* a-InGaZnO₄ (low density, 5.53 g/cc), Ga atom (bonded to 4 O; 3.58 Å from the defect) at interstitial H (charge -1; as H on metal; nearest metals In at 1.8 Å, In at 2.3 Å, Ga at 3.2 Å, Zn at 3.5 Å and Ga at 3.5 Å): LAK on r2SCAN geometries (remark: such values missed their lab check; a learned potential made the glass; usually not the lowest form at this charge) quadrupole coupling C_Q of ⁷¹Ga -9.3 MHz